Computed values

Ge9As (R3m) / r2SCAN+rVV10 / magnetic moment: 0.00 μB per atom
MgCu4P2 (P42/mnm) / DFT-r2SCAN / magnetic moment: 0.00 μB per atom
TiGeSi (Cmcm) / DFT-r2SCAN / magnetic moment: 0.00 μB per atom
Ca3SiO (R-3) / DFT-HSE06 / magnetic moment: 0.00 μB per atom
Ga5Nb6Ge2Si5 (Pmma) / DFT-r2SCAN / magnetic moment: 0.00 μB per atom
Sn2Ti (Fddd) / DFT-r2SCAN / magnetic moment: 0.00 μB per atom
ZnPdRuTe (P-4m2) / DFT-r2SCAN / magnetic moment: 0.00 μB per atom
RbSb (P2_12_12_1) / r2SCAN+rVV10 / magnetic moment: 0.00 μB per atom
GdGa18B5N24 (P1) / HSEsol (remark: the magnetic order is undecided) / magnetic moment: 0.15 μB per atom
Sr8Sb5Br (I-4) / r2SCAN+rVV10 / magnetic moment: 0.00 μB per atom
Ba2MoO5 (Pna21) / r2SCAN+U / magnetic moment: 0.00 μB per atom
Hf4Ge6SbTe (Amm2) / r2SCAN+rVV10 / magnetic moment: 0.00 μB per atom